Simulation summary

- amorphous InGaZnO_x (In/Ga/Zn molar ratio 3/2/1), O atom (bonded to 2 In and 1 Ga; 3.95 Å from the defect) at interstitial H (charge -1; as H on metal; nearest metals Zn at 1.8 Å, In at 1.9 Å, Ga at 2.9 Å, Zn at 3.1 Å and In at 3.1 Å): LAK on r2SCAN geometries (remark: such values missed their lab check; a learned potential made the glass; usually not the lowest form at this charge) ¹⁷O C_Q 5.45 MHz
- trilayer of hcp Ru(0001), an N-terminated B1 TaN(111) film 7 atomic planes thick, and hcp Ru(0001), listed bottom to top, bottom-up layer order, 4:3:4 surface meshes in the common cell, largest strain 0.3%, in-plane misorientation of close-packed rows 30° between layers 1 and 2 and 30° between layers 2 and 3: RPBE (remark: the same calculation in r2SCAN missed its lab check; an idealized interface) adhesion energy between the TaN and the upper Ru 1.07 J/m^2
- Si0.5Ge0.5(100)-(2×1), with one H on each dimer atom, Cl atom (in Cl2Si; bonded to Si; one of 2 alike) of reacted SiCl2 (inserted into a surface Ge-Si bond), coverage 0.82 per nm²: PBEsol ΔSCF on r2SCAN+rVV10 geometries (remark: its lab check passed, but had no case like this; one random arrangement of the alloy; other products may be lower) binding energy E_b of the chlorine 2p3/2 level with respect to the vacuum level of the surface without adsorbates (calibrated to one measured line) 204.04 eV
- amorphous SiO2 with a surface OH density of 4.1 nm⁻², Si atom (in a molecule with no bond to the surface; bonded to 3 O and C) of intact adsorbed SiPh(OMe)3, adsorbed at an areal density of 0.69/nm²: PBEsol ΔSCF on r2SCAN+rVV10 geometries (remark: its lab check passed, but had no case like this; one small patch, and a learned potential made the glass; the surface is metastable, as it has a lower form) binding energy E_b of the silicon 2p3/2 level with respect to the vacuum level of the surface without adsorbates (calibrated to one measured line) 107.37 eV, ΔE_B(Si 2p3/2) relative to the substrate line -1.21 eV
- inward diffusion of N at the Mo(110) surface, the most weakly bound atom of an adsorbed layer of 5.3 N atoms/nm² (3 per cell), with the others left on the surface, from its most stable site on the surface to that up to 2.15 Å deep: RPBE + harmonic transition-state theory on rescaled rev-vdW-DF2 geometries and vibrations (remark: not checked against measurements) common logarithm of the first-order rate constant (s⁻¹) at 200 °C -11.8, common logarithm of the first-order rate constant (s⁻¹) at 300 °C -7.5, common logarithm of the first-order rate constant (s⁻¹) at 400 °C -4.5
- ruthenium (Ru) (P63/mmc), C bound to a monovacancy, carbon uptake from CH4 with H2 evolution, at a site bordered by 5 Ru, counting the cost of creating the vacancy: PBEsol on rescaled r2SCAN geometries (remark: not checked against measurements) solution energy E_sol excluding zero-point energy 4.95 eV, solution energy including r2SCAN zero-point energy 4.40 eV
- D022 niobium trialuminide, Al3Ti-type (D0_22) monocrystal with (111) top facet, current flow along [1-10], zero surface specularity: r2SCAN + a Boltzmann size-effect model (remark: not checked against measurements; its bulk resistivity comes from a calculation that missed its lab check) ρ(295 K) of a square wire, w = h = 5 nm 170 μΩ-cm, ρ(295 K) of a square wire, w = h = 10 nm 101 μΩ-cm, ρ(295 K) of a square wire, w = h = 20 nm 64.3 μΩ-cm
- monatomic chlorine adsorbed on the (111) facet of Al3Sc terminated by both Al and Sc after uptake of 12.1 nitrogen adatoms per square nanometer, simulation cell of 1.16 nm² in the surface plane: RPBE//rev-vdW-DF2 (remark: the same calculation in rev-vdW-DF2 missed its lab check on clean surfaces; the surface itself rearranges; the layer rearranges into a lower form than its reference; the layer has a lower arrangement that the search missed; may include a further rebuilding of the surface) adsorption energy, with more negative values meaning stronger binding -4.30 eV, ΔΔE_ads vs. clean surface (positive = weaker binding) -0.78 eV
- unsupported (100) nanosheet comprising 6 cationic layers of orthorhombic Pbcn-ZrO2, hkl in the 5.0 × 5.6 × 5.2 Å cell setting, 2 H2O/29 Å² adsorbed on each face: r2SCAN on r2SCAN+rVV10 geometries (remark: the same calculation in r2SCAN+rVV10 missed its lab check; the Pbcn crystal isn't quite a minimum) surface energy per unit area (mean of both faces, relative to the crystal and free H2O at 0 K) -0.2 J/m^2, adsorption energy per H2O relative to the bare film (negative if favorable) -2.025 eV
- indium antimonide-I, chromium-on-indium substitution, optimal growth conditions for doping, Cr at -0.3 eV and In at -0.41 eV on a chemical-potential scale where the pure elements are 0: r2SCAN+rVV10 with HSE06 band edges (remark: an unsure finite-size correction; not checked against measurements) energy of formation for net charge 0 with the electron chemical potential at the VBM 1.42 eV, energy of formation for net charge -1 with the electron chemical potential at the VBM 1.87 eV, energy of formation for net charge -2 with the electron chemical potential at the VBM 2.87 eV, defect formation energy with E_F halfway between the VBM and CBM 1.42 eV
- unsupported (100) slab of rutile SnO2 (space group P42/mnm) containing 6 cation layers, biaxial strain ε = -2%, bare surfaces: HSE06 on r2SCAN+rVV10 geometries (remark: not checked against measurements; the k-mesh can miss a band edge) ionisation energy I (mean of top and bottom faces) 9.30 eV, χ (mean of both faces) 6.03 eV, computed E_gap (counting any surface states) 3.3 eV
- silicon carbide (SiC) (P63mc), polytype 4H, balanced biaxial tensile strain parallel to (10-10), thickness free to relax: r²SCAN (remark: past the first instability in r2SCAN) in-plane normal stress in the [-12-10] direction at the highest stress (tensile positive, compressive negative) 49.2 GPa, in-plane normal stress σ ⊥ [-12-10] at σ_max (+ for tension) 45.0 GPa, shortest Si–C bond length at peak stress among bonds present in the unstrained crystal 1.88 Å, longest Si-C distance at maximum stress among pairs that are neighbours in the undeformed lattice 2.33 Å
- (0001)-oriented GaN with an otherwise H-terminated surface and one In in place of the nearest top atom of the same kind that is not bound to the reacting site, reaction CH3* + H* → CH4(g) (recombinative desorption) at two neighbouring top atoms (Ga-CH3 and Ga-H), fractional H surface coverage 0.75, slab supercell with 1.05 nm² surface area per side: RPBE//r2SCAN+rVV10 (remark: r2SCAN+rVV10 missed its lab check on barriers) activation barrier 2.37 eV, barrier for the back reaction of the adsorbed products 0.71 eV
- a-Ga-Zn-O (cation ratio Ga:Zn = 1:2), Zn atom (neighbours O at 1.96, 2.08 and 2.08 Å; nearest metal Zn at 2.75 Å; 1.72 Å from the defect) with the most spin in its sphere at an O vacancy (charge +1; the missing O was bonded to 1 Ga and 2 Zn; nearest metals Zn at 1.7 Å, Ga at 1.9 Å, Zn at 2.5 Å, Zn at 3.4 Å and Zn at 3.4 Å): LAK on r2SCAN geometries (remark: not checked against measurements; a learned potential made the glass; the isotropic part lacks core polarization; this form is never the stable one in HSE06) isotropic ⁶⁷Zn hyperfine coupling constant 330 MHz, smallest-magnitude principal component of the zinc-67 hyperfine interaction 320 MHz, principal ⁶⁷Zn hyperfine coupling constant of intermediate magnitude 320 MHz, ⁶⁷Zn hyperfine principal value (largest in magnitude) 350 MHz
- PH3⁺ + CoCl2 + 2e⁻ fragmentation channel of gas-phase CoCl2(PH3) under electron impact: B2GP-PLYP-D3(BJ)//ωB97X-D3(BJ) (remark: not checked against measurements) thermodynamic threshold (T = 0 K) 10.38 eV
- coherent epitaxial W film on Ir(100), 3-ML overlayer: r2SCAN+rVV10 work function Φ 4.95 eV, shortest interfacial bond length to substrate Ir 2.70 Å, Bader charge per atom in the first layer 0.50 e, absolute Hirshfeld spin moment per atom of the top layer 0.00 μB, first moment of the top layer's d-projected DOS relative to E_F -0.09 eV
- amorphous Al2O3 on an amorphous Si3N4 substrate, O atom (bonded to 1 Si at 1.67 Å and 2 Al at 1.80 to 2.25 Å; 0.4 Å into the amorphous Al2O3 from the interface) in a stack: r2SCAN ΔSCF on HSE06 geometries (remark: atoms' shifts narrowly missed their lab check; one small model of the interface) O 1s XPS peak shift towards higher binding energy from the average position inside the amorphous Al2O3 -0.54 eV
- wurtzite GaN (P63mc), P on N's site next to interstitial F, charge 0, spin 1/2, about Cs symmetry, nucleus: Ga with 3 N at 1.92 to 1.95 Å, 1 F at 2.11 Å and 1 P at 2.35 Å, 2.35 Å from the atom with the most spin: PBEsol on HSE06 geometries (remark: this charge is never the stable one) ⁶⁹Ga quadrupolar coupling constant C_Q 34.3 MHz, Voronoi spin population of the atom 0.042 electrons
- GaN:Ge (P63mc, [Ge] = 2.7×10²¹ cm⁻³, 6.25% of Ga sites), periodically doped with neutral impurities, r2SCAN cell parameters from before doping, excluding SOC: r²SCAN (remark: the same calculation in HSE06 missed its lab check) optical bandgap increase with E_F raised rigidly in the undoped host bands to give the same electron count 2.209 eV, optical mass for the same number of electrons added to the frozen bands of the undoped host 0.638 mₑ, unscreened plasma frequency ħω_p (rigid-band model of the undoped host, same electron density) 2.44 eV
- perovskite-type CaTiO3 in which lanthanum replaces 6 of the calcium atoms and aluminum replaces 6 of the titanium atoms in 8 formula units, one quasi-random cell, stress-free, space group Amm2, pseudocubic axes a ≤ b ≤ c: LDA (remark: not checked against measurements) lattice constant a 3.749 Å, b 3.766 Å, c-axis length 3.766 Å, V per formula unit 53.19 Å³, mean interoctahedral B–X–B bond angle 165.9 deg, maximum angular distortion of the unit cell from 90° 0.1 deg
- aqueous oxidation of the Si-H bond of Si(SiH3)3-H (a cluster model of silicon) by H2O2 with NH3, multi-step oxidation pathway, 3 extra explicit waters, 1 mol L⁻¹ pre-associated etchant: ωB97M-V/SMD//B3LYP-D4 (remark: this method missed its lab check) G_rel of the reactant complex (RC) at 25 °C, with the infinitely separated reactants set to zero 33.1 kJ/mol, first transition-state free energy referenced to the reactants at infinite separation (silicon–oxygen bond formation, 25 °C) 68.6 kJ/mol, G_rel of the intermediate (adduct, 25 °C, separated reactants as reference) 57.3 kJ/mol, relative Gibbs energy of the post-reaction complex (25 °C, separated reactants as zero) -376.2 kJ/mol
- aluminum (Al) (Fm-3m), free-standing [110] NW (diameter 0.46 nm), 3 atoms in one repeat length: r²SCAN (remark: this method missed its lab check on elements' work functions) work function 4.55 eV
- Si (Fd-3m), coherent twin boundary on (111), under 3% tensile strain along the plane's normal, counting the work against that constant stress, repeated every 36 Å: r²SCAN (remark: not checked against measurements; a shift away from the gap comes only from the repetition) computed band-gap shrinkage -0.032 eV, valence-band offset relative to the perfect crystal (positive when the edge is higher) 0.024 eV, ΔE_c relative to the perfect crystal (positive = higher in energy) 0.056 eV
- wurtzite AlN with O on 12.5% of the anion sites and compensating vacancies on 4.17% of the cation sites, stress-free, Al46N42O6 cell: r2SCAN+rVV10 average Born dynamical charge of Al transverse to the c axis 2.53 e, average cc component of the Born effective charge tensor of Al 2.68 e, average Born dynamical charge of N transverse to the c axis -2.48 e, average cc component of the Born effective charge tensor of N -2.60 e, average Born dynamical charge of O transverse to the c axis -2.01 e, average cc component of the Born effective charge tensor of O -2.29 e